crystal	space group	system	method	remark	γ_surf [J/m²]
LuTaO4	Pc, #7	(010) surface plane, film thickness 10.1 Å	LDA	-	1.1
Hf3ZrN4	R-3m	(11-20) surface, 8.0 Å film	PBE	-	2.7
Ga3PBi2	Imm2, #44	(100) surface plane, film thickness 6.4 Å	LDA	doubtful: it includes the strain energy of another functional's geometry	0.6
WMoSi4	P4/mmm	(110) surface, 9.0 Å film	PBE	doubtful: it includes the strain energy of another functional's geometry	2.2
FeB-type ZrGe	-	(100) surface plane, film thickness 10.6 Å	SevenNet-0 (machine-learned potential)	-	1.8
Ti3CN2	P-3m1	(10-10) surface, 10.5 Å film	PBE	-	2.9
Cu2NI	C2, #5	(100) surface plane, film thickness 9.3 Å	PBEsol	-	0.3
SrIn2P2	P63/mmc	(11-20) surface, 8.3 Å film	PET-MAD-S 1.6+D3(BJ) (machine-learned potential)	-	0.9
In2AlP2Sb	Imm2, #44	(010) surface plane, film thickness 8.5 Å	PBEsol	-	0.6
antifluorite Li2S	Fm-3m, #225	(111) surface plane, film thickness 9.9 Å	LDA	doubtful: it includes the strain energy of another functional's geometry	0.5
β-WB	Cmcm, #63	(001) surface plane, film thickness 7.8 Å	r²SCAN	doubtful: it includes the strain energy of another functional's geometry	3.6
In4GaSb5	R3m	(11-20) surface, 4.6 Å film	PBE+D3(BJ)	doubtful: it includes the strain energy of another functional's geometry	0.4
CdBiS2Cl	Pnma	(001) surface, 12.5 Å film	LDA	-	0.6
Rh2S3	R-3c, #167	(0001) surface plane, film thickness 10.6 Å	PET-OMAD-S+D3(BJ) (machine-learned potential)	-	1.8
FePd	P-6m2	(11-20) surface, 6.8 Å film	PBE	-	1.6
AuZn	P6_3/mmc, #194	(10-10) surface plane, film thickness 13.6 Å	rev-vdW-DF2	doubtful: it includes the strain energy of another functional's geometry	0.9
CSi2	Imma	(110) surface, 6.4 Å film	PBE	doubtful: it includes the strain energy of another functional's geometry	1.2
ZrWC2	P-6m2	(11-20) surface, 6.2 Å film	PBEsol	-	3.5
Ta2NbCN2	Amm2, #38	(010) surface plane, film thickness 13.8 Å	PBE	-	3.1
tetragonal WSi2	-	(110) surface plane, film thickness 20.4 Å	PBE	doubtful: it includes the strain energy of another functional's geometry	2.3
FeB-type LaSi	Pnma	(010) surface, 4.0 Å film	PET-OMAD-S (machine-learned potential)	-	0.9
W2MoTaN4	P3m1, #156	(11-20) surface plane, film thickness 5.8 Å	PBE	-	2.3
alpha-cristobalite GeO2	P4_12_12, #92	(001) surface plane, film thickness 9.1 Å	LDA	-	1.8
Cd2HgSeTe2	P3m1, #156	(11-20) surface plane, film thickness 9.0 Å	r²SCAN	-	0.2
CsCl-type TiZn	-	(110) surface plane, film thickness 6.6 Å	SevenNet-l3i5 (machine-learned potential)	-	1.4
δ1-MoN	-	(11-20) surface plane, film thickness 8.6 Å	PBE	-	1.8
WSi3C4	P3m1, #156	(11-20) surface plane, film thickness 6.2 Å	r2SCAN+SOC	doubtful: it includes the strain energy of another functional's geometry	2.4
Cu2Al3	P-3m1, #164	(10-10) surface plane, film thickness 7.2 Å	PBE+D3(BJ)	doubtful: it includes the strain energy of another functional's geometry	1.9
Mo3InTe3	P6_3/m, #176	(0001) surface plane, film thickness 11.5 Å	r²SCAN	-	0.8
thortveitite-type Cd2As2O7	C2/m	(110) surface, 16.4 Å film	PBEsol+D3(BJ)	doubtful: it includes the strain energy of another functional's geometry	0.8
ordered In0.8Ga0.2P0.4As0.6	R3m, #160	(11-20) surface plane, film thickness 6.3 Å	PET-OMat-S (machine-learned potential)	-	0.5
ordered In0.5Ga0.5Te	R-3m, #166	(11-20) surface plane, film thickness 6.4 Å	PBEsol	-	0.4